HSE06 with spin–orbit coupling run on Ca2HfO4 (Pbam, No. 55), hole carriers finished: thermoelectric power at 600 K and a carrier density of 1e+18 cm⁻³ = 756 μV/K, thermoelectric power at 600 K and a carrier density of 1e+19 cm⁻³ = 558 μV/K, thermoelectric power at 600 K and a carrier density of 1e+20 cm⁻³ = 361 μV/K, thermoelectric power at 600 K and a carrier density of 1e+21 cm⁻³ = 172 μV/K
r2SCAN run on YCu3S3 (P-31m) finished: frequency of the highest phonon mode = 339 cm^-1, phonon band center = 176 cm^-1, Debye temperature from the mean lattice vibrational frequency = 338 K, widest phononic band gap = 41 cm^-1, phonon zero-point energy E_ZP = 32.7 meV/atom, c_V(298 K) = 0.432 kJ/(kg K)
r²SCAN with spin–orbit coupling run on Zr3Ni2Pd2Sb4 (Pm), holes (remark: The undoped crystal's own electrons and holes change the coefficient by 10 μV/K or more up to 10²¹ per cm³ at 300 K, up to 10²¹ at 600 K and up to 10²¹ at 900 K, and the second set's often at heavier doping and lower temperature too. Those values, of which some even have their sign reversed, hang on the overlap, and on giving electrons and holes the same relaxation time. HSE06 gives these bands no gap) finished: (PF/τ)_max (300 K) = 0.0045 ×10¹⁰ W/(m K² s)
r2SCAN run on Ga2GeO4 (Ama2, No. 40) (remark: without LO-TO splitting) finished: highest phonon wavenumber at q = 0 (without LO–TO splitting) = 874 cm^-1
r²SCAN with spin–orbit coupling run on K3BAs2 (C2/c, No. 15) finished: undoped thermopower S at 900 K with relaxation time inversely proportional to the DOS = -484 μV/K
HSE06 with spin–orbit coupling run on Tl3V5O14 (P31m), holes finished: (PF/τ)_max (300 K) = 17 ×10¹⁰ W/(m K² s), (PF/τ)_max (600 K) = 28 ×10¹⁰ W/(m K² s), (PF/τ)_max (900 K) = 33 ×10¹⁰ W/(m K² s)
r²SCAN+U run on BaPr2NiO5 (Immm, No. 71) finished: average second-order on-site IFC of Ba atoms = 65 N/m, average second-order on-site IFC of Pr atoms = 244 N/m, average second-order on-site IFC of Ni atoms = 209 N/m, average second-order on-site IFC of O atoms = 134 N/m
r²SCAN+U run on NiP2O7 (P2_1, No. 4) finished: peak electromechanical coupling k² of the shear thickness mode = 2.9 %, max. e31,f (clamped film) = 0.56 C m⁻², maximum thin-film energy harvesting figure of merit = 3.3 GPa